First-principles data

At the r2SCAN level, SnPb2TeO4Br2 (space group Amm2) (remark: doubtful: the cell and its end members may not have kept one structure) shows an energy relative to the composition-weighted average of Pb3TeO4Br2 and Sn3TeO4Br2 in their Amm2 forms of -27.84 meV per atom.

At the MS0 level, Sn2PbTeO4Br2 (space group Amm2) (remark: doubtful: it includes the strain energy of another functional's geometry) shows an energy relative to the composition-weighted average of Pb3TeO4Br2 and Sn3TeO4Br2 in their Amm2 forms of 5.434 meV per atom.